Calculated properties

| Formula | Space group | System | Functional | Remark | Result |
|---|---|---|---|---|---|
| (1 0 0)-oriented CoPd3Ni4 surface | I4/mmm | 7.4 Å thick | HSE06 | doubtful: the cells may be in different spin or electronic states, so their differences needn't come from the stated change | DOS within ~0.2 eV of EF 0.260 states/eV per atom; near-EF spin polarization -19.72 %; largest on-site spin moment 2.389 μB |
| MgNi5P2 | Immm | - | BEEF-vdW | - | DOS within ~0.2 eV of EF 0.593 states/eV per atom |
| (1 0 0)-oriented BaFe2Se4 surface | I4/m | 11.5 Å thick | PBEsol | - | DOS within ~0.2 eV of EF 0.689 states/eV per atom; near-EF spin polarization -47.90 %; largest on-site spin moment 0.815 μB |
| CrPd2Au6 | C2/m | (001) surface, 12.1 Å film | TM | not the ground state | DOS within ~0.2 eV of EF 0.511 states/eV per atom; near-EF spin polarization 35.67 %; largest on-site spin moment 3.487 μB |
| Sc6Sn2O | P-3m1 | - | OFR2 | - | DOS within ~0.2 eV of EF 1.226 states/eV per atom |
| Cu2SiSe3 | Imm2 | - | LDA | - | DOS within ~0.2 eV of EF 0.107 states/eV per atom |
| (0 0 1)-oriented FePd5Cu6 surface | Immm | 11.5 Å thick | PBEsol | - | DOS within ~0.2 eV of EF 0.651 states/eV per atom; near-EF spin polarization -41.84 %; largest on-site spin moment 3.159 μB |
| (11-20)-oriented ZnNbF6 surface | R-3 | 10.5 Å thick | PBEsol | - | DOS within ~0.2 eV of EF 1.224 states/eV per atom |